| crystal | symmetry | case | method | remark | surface energy [J/m2] | experiment |
|---|---|---|---|---|---|---|
| half-Heusler NiMnSb | F-43m | (1 1 0) facet, slab thickness = 8.3 Å | SevenNet-l3i5 (machine-learned potential) | - | 1.2 | - |
| pyrite-type NiS2 | Pa-3 | (0 0 1) facet, slab thickness = 5.5 Å | PBEsol | - | 0.4 | - |
| Co2NiSi6 (cobalt nickel silicide) | I4/mmm | (1 0 0) facet, slab thickness = 5.6 Å | r2SCAN | doubtful: it includes the strain energy of another functional's geometry | 1.9 | - |
| Na3Bi intermetallic | Fm-3m | (1 1 0) facet, slab thickness = 13.4 Å | PET-MAD-S 1.6 (machine-learned potential) | - | 0.4 | - |
| m-HfO2 | - | (0 0 1) facet, slab thickness = 10.6 Å | PBEsol | doubtful: it includes the strain energy of another functional's geometry | 1.7 | - |
| WCu5 intermetallic | P6322 | (10-10) facet, slab thickness = 11.7 Å | r2SCAN | doubtful: it includes the strain energy of another functional's geometry | 2.3 | - |
| ZrWTe8 (zirconium tungsten telluride) | P422 | (1 0 0) facet, slab thickness = 13.2 Å | PET-OMat-S (machine-learned potential) | - | 0.1 | - |
| rock-salt CsI | - | (0 0 1) facet, slab thickness = 11.5 Å | PET-OMat-S (machine-learned potential) | - | 0.1 | - |
| SnSb (tin antimonide) | I-4m2 | (1 0 0) facet, slab thickness = 5.9 Å | PBEsol | - | 0.3 | - |
| YCu2Ge2 (yttrium copper germanide) | I4/mmm | (1 0 0) facet, slab thickness = 8.0 Å | PBE | doubtful: it includes the strain energy of another functional's geometry | 1.3 | - |
| Co2Pd intermetallic | Immm | (1 0 0) facet, slab thickness = 3.9 Å | PBEsol | - | 2.4 | - |
| NaNbO2 (sodium niobium oxide) | P63/mmc | (11-20) facet, slab thickness = 7.4 Å | PBE | - | 1.7 | - |
| Mg3H2Cl4 | I4/mmm | (1 0 0) facet, slab thickness = 3.6 Å | PET-OMat-S (machine-learned potential) | - | 0.3 | - |
| BaPtSi3 (barium platinum silicide) | I4mm | (1 0 0) facet, slab thickness = 8.8 Å | PBEsol | - | 1.0 | - |
| ZnLa2P2Te | P-6m2 | (11-20) facet, slab thickness = 6.9 Å | PET-OMat-S+D3(BJ) (machine-learned potential) | - | 0.8 | - |
| Al2NP | R3m | (11-20) facet, slab thickness = 7.0 Å | revPBE | doubtful: it includes the strain energy of another functional's geometry | 0.4 | - |
| K2Au3 intermetallic | Immm | (1 0 0) facet, slab thickness = 9.7 Å | PBEsol | - | 0.4 | - |
| ordered Cd0.5Zn0.5Te | R3m | (11-20) facet, slab thickness = 8.9 Å | PBE+D3 | doubtful: it includes the strain energy of another functional's geometry | 0.3 | - |
| V2Al5 | P4/mbm | (100) surface, 13.4 Å film | PET-OMat-S (machine-learned potential) | - | 1.9 | - |
| RuCoAl2 intermetallic | P4/mmm | (1 1 0) facet, slab thickness = 10.3 Å | LDA | doubtful: it includes the strain energy of another functional's geometry | 2.6 | - |
| Ag2CuSb (silver copper antimonide) | Pmn21 | (1 0 0) facet, slab thickness = 9.2 Å | WC | doubtful: it includes the strain energy of another functional's geometry | 0.7 | - |
| monoclinic ZrO2 | - | (0 0 1) facet, slab thickness = 10.4 Å | PBEsol | - | 1.5 | ZrO2 (monoclinic, P21/c): mean surface energy 3.4 J/m² (surface enthalpy, anhydrous surface, averaged over facets, calorimetry on nanoparticles) |
| zinc-blende GaN | - | (1 1 0) facet, slab thickness = 7.9 Å | MACE-MPA-0 (machine-learned potential) | - | 1.5 | - |
| rock-salt TlBr | Fm-3m | (110) surface, 18.6 Å film | PBEsol | - | 0.2 | - |